Calculated properties

Task: estimate the PET-MAD-S 1.6 (machine-learned potential) result for ordered MgSe1.5S0.5 in Pm.
Answer: highest Gamma-point phonon wavenumber of the calculated cell 375.8 cm^-1

Task: estimate the DFT-PBEsol result for RbAu3Ge in R3m.
Answer: highest Gamma-point phonon wavenumber of the calculated cell 211.0 cm^-1

Q: What does DFT (r2SCAN) give for ZnGa2SiAs2P2 in Fmm2?
A: The highest Gamma-point phonon wavenumber of the calculated cell is 450.8 cm^-1 and the formation energy referenced to the I-42m phases of ZnGa2SiAs4 and ZnGa2SiP4 is 8.128 meV atom⁻¹.

Q: What does DFT-PBEsol give for InGa2BP4 in Cm?
A: The highest Gamma-point phonon wavenumber of the calculated cell is 682.8 cm^-1.

Q: What does DFT (r2SCAN) give for Mg6TeS5 in Cm?
A: The highest Gamma-point phonon wavenumber of the calculated cell is 352.8 cm^-1 and the formation energy referenced to the F-43m phases of MgTe and MgS is 25.35 meV atom⁻¹.

Q: What does DFT (r2SCAN) give for CsRbZnTe in I-4m2?
A: The highest Gamma-point phonon wavenumber of the calculated cell is 79.41 cm^-1.

Q: What does DFT (r2SCAN) give for ordered Cs0.5Rb1.5PdH4 in P-4?
A: The highest Gamma-point phonon wavenumber of the calculated cell is 1873 cm^-1 and the formation energy referenced to the P42/mnm phases of Cs2PdH4 and Rb2PdH4 is 3.034 meV atom⁻¹.

Q: What does MACE-MPA-0 (machine-learned potential) give for La3LuAg4O4 in I4mm?
A: The highest Gamma-point phonon wavenumber of the calculated cell is 517.8 cm^-1.